Computed values

OFR2 predicts that GaHf2Ni4Zn (P312) (remark: doubtful: it includes the strain energy of another functional's geometry) has a total-energy difference E − E(ordered P-3m1) of -0.156 meV per atom.
HSE06 predicts that ordered Al0.5Ga0.5N (R-3m) has a total-energy difference E − E(ordered P-3m1) of 4.975 meV per atom.
PBEsol gives FeMn (P6mm) (remark: doubtful: the cells may be in different spin or electronic states, so their differences needn't come from the stated change) a total-energy difference E − E(ordered P-3m1) of 20.98 meV per atom.
LDA gives AuCuPd2Sn4 (P-31m) (remark: doubtful: it includes the strain energy of another functional's geometry) a total-energy difference E − E(ordered P-3m1) of 11.89 meV per atom.
LDA gives LiScTe2 (Imm2) (remark: doubtful: it includes the strain energy of another functional's geometry) a total-energy difference E − E(ordered P-3m1) of 39.95 meV per atom.